Li2BaSnO4 (I-42m, #121) by PBEsol (remark: doubtful) → directional harmonic mean hole mass ⟨1/m_h*⟩⁻¹ 1.402 mₑ
LaAu4Sn (F-43m) by PET-OMat-S (machine-learned potential) → volume per atom 22.0 Å^3/atom
MgCd4S2Se3 (R3m, #160) by PET-OMat-S (machine-learned potential) (remark: without LO-TO splitting) → highest Γ-point phonon frequency 304 cm⁻¹
WMoO6 (R3m, #160), -0.5% biaxial strain in the (0001) plane by PBEsol → theoretical min. direct gap 1.939 eV
Hf2SiGe (Pmmm, #47) by r²SCAN → formation energy per atom -0.46 eV atom⁻¹
Sn2Ge5S7 (R-3m, #166) by r²SCAN → volume per atom 20.9 Å^3/atom
CrCo3 (Pmmn, #59) by PBEsol+SOC (remark: doubtful) → electronic density of states near the Fermi level (within about 0.2 eV) 0.961 states/eV per atom, maximum local spin moment 0.745 μB, maximum absolute site-resolved orbital moment m_orb 0.024 μB
GaTaO4 (P-421m) by RPA@r2SCAN → energy relative to the ordered Cmmm structure 3.591 meV per atom
BaCuAsF (P4/nmm, #129) by HSE06 → electronic density of states near the Fermi level (within about 0.2 eV) 0.296 states/eV per atom
Heusler TaCo2Al, -1% biaxial strain in the (110) plane by MACE-MPA-0 (machine-learned potential) → strain energy 3.206 meV per atom, mean in-plane normal stress in the tension-positive convention -4.075 GPa
Ba2LaBiO6 (C2/m, #12) by evGW0@r2SCAN → theoretical min. direct gap 4.156 eV [observed: optical gap = 1.77 eV (monoclinic double perovskite, powder, diffuse reflectance)]
Cs2Ca2PAs (P4mm, #99) by r²SCAN → polycrystalline shear modulus in the Voigt-Reuss-Hill approximation 12.21 GPa, polycrystalline Young's modulus (Hill) 31.12 GPa, C11 48.88 GPa, C12 7.79 GPa, C13 14.78 GPa